1. LaY31Ag32 (space group No. 229): r²SCAN shear modulus μ 31 GPa, tensile modulus 81 GPa
2. Sc2CoCuSn2 (space group P3m1): LDA shear modulus μ 50 GPa, tensile modulus 130 GPa
3. BiSc6S3 (space group No. 11): r²SCAN shear modulus μ 40 GPa, tensile modulus 103 GPa
4. MnFe2Ge3 (space group Cmmm): r²SCAN shear modulus μ 73 GPa, tensile modulus 178 GPa
5. BaPd3Zn2 (space group No. 191): r²SCAN shear modulus μ 45 GPa, tensile modulus 116 GPa
6. MnCoAl (space group No. 107): r²SCAN shear modulus μ 82 GPa, tensile modulus 209 GPa
7. Tl2Cu2SnTe4 (space group Fmm2): r²SCAN+rVV10 shear modulus μ 18 GPa, tensile modulus 45 GPa
8. Mg2Si2AsP3 (space group No. 5): r²SCAN shear modulus μ 36 GPa, tensile modulus 94 GPa